DFT results

Task: estimate the PBEsol result for Rh4AgLi intermetallic (space group No. 47) (+1.2% shear strain between [010] and [001]) (remark: without LO-TO splitting).
Answer: highest optical phonon frequency at Γ 529 cm-1

Task: estimate the HSE06 result for Pd3TeSe5 (space group No. 146).
Answer: ΔEf -0.32 eV/atom

Task: estimate the MVS result for SrAgIn intermetallic (space group No. 44) (-1.5% biaxial strain in the (001) plane).
Answer: density of states N(E) averaged over approximately EF ± 0.2 eV 0.517 states/eV per atom

Q: What does r²SCAN give for Cr2Pt (space group Fd-3m) (remark: without LO-TO splitting)?
A: The highest optical phonon frequency at Γ is 285 cm-1.

Q: What does HSE06 give for MgRh5 intermetallic (space group No. 155) (at 6 GPa)?
A: The computed bandgap energy is 0.00 eV.

Q: What does HSE06 give for InAl2GaBAs5 (space group Cm) (+2% biaxial strain in the (001) plane) (remark: without LO-TO splitting)?
A: The highest optical phonon frequency at Γ is 596 cm-1.

Q: What does PBEsol give for La3CuSnSe7 (space group P63) (-1.2% biaxial strain in the (0001) plane) (remark: doubtful)?
A: The average high-frequency dielectric constant is 9.839 and the direction-averaged n(0) is 3.137.

Q: What does r²SCAN give for Cd2GeSe4 (space group No. 121) (+1.6% biaxial strain in the (001) plane)?
A: The min. optical phonon freq. at Γ (imag. as negative) is 50.65 cm-1, the average high-frequency dielectric constant is 6.103 and the direction-averaged n(0) is 2.470.

Task: estimate the r²SCAN result for AlCu (space group I41/amd).
Answer: room-temperature resistivity 6.8 μΩ·cm
In experiments on AlCu (C2/m), the resistivity is 11.4 μΩ cm.

Q: What does PBEsol give for the magnesium mercury zinc telluride MgHgZn2Te4 (space group No. 8)?
A: The effective mass of electrons is 0.06 m_0.

Task: estimate the HSE06 result for ZrNiB4 (space group Cmmm).
Answer: computed bandgap energy 0.00 eV

Q: What does LDA (VWN) give for Ba2SrPbTe2S2 (space group No. 10)?
A: The computed bandgap energy is 1.98 eV.

Q: What does PBEsol give for the cesium gold bromide Cs3AuBr2 (space group No. 71)?
A: The static k value is 6.1.

Q: What does HSE03 give for 2H-molybdenum ditelluride?
A: The computed bandgap energy is 1.05 eV.
When MoTe2 (P63/mmc) is measured, the band gap is 1.0 eV (2H, bulk, indirect).

Task: estimate the HSE06 result for zinc metagermanate (ZnGeO3) (space group No. 155).
Answer: computed bandgap energy 3.63 eV

Task: estimate the AM05+SOC result for the francium rubidium selenide FrRbSe4 (space group No. 12).
Answer: density of states N(E) averaged over approximately EF ± 0.4 eV 0.436 states/eV per atom

Q: What does r²SCAN give for ZnCdHg2SeTe3 (space group No. 25)?
A: The volume is 31.9 Å^3/atom.

Q: What does PBEsol give for Al4PAsSb2 (space group Pmm2) (remark: doubtful)?
A: The average high-frequency dielectric constant is 10.77 and the direction-averaged n(0) is 3.282.

Task: estimate the HSE06 result for the calcium scandium oxide Ca3Sc2O6 (space group No. 139).
Answer: computed smallest direct gap 4.413 eV and directionally averaged hole effective mass (harmonic mean) 1.185 m_0

Q: What does PET-OMat-S (machine-learned potential) give for MgLu2SiO6 (space group R-3)?
A: The incompressibility is 139 GPa.

Task: estimate the r²SCAN+SOC result for Ta4Pt intermetallic (space group No. 166).
Answer: density of states N(E) averaged over approximately EF ± 0.2 eV 0.944 states/eV per atom

Q: What does vdW-DF-cx give for the lithium hafnium iridium germanide LiHfIrGe (space group No. 216)?
A: The computed smallest direct gap is 1.499 eV.

Q: What does r²SCAN give for CuPt4 intermetallic (space group No. 87) (+0.8% biaxial strain in the (001) plane)?
A: The lattice parameter a is 6.181 Å, the lattice constant c is 3.842 Å, the ρ_calc is 19.09 g cm⁻³, the avg. NN distance rNN is 2.701 Å, the shortest Cu–X distance (X in the first shell) is 2.737 Å and the distance from Cu to its farthest first-shell neighbor is 2.744 Å.

Task: estimate the mBEEF result for BaCaZnAs2 (space group Cmc21).
Answer: effective mass of electrons 0.32 m_0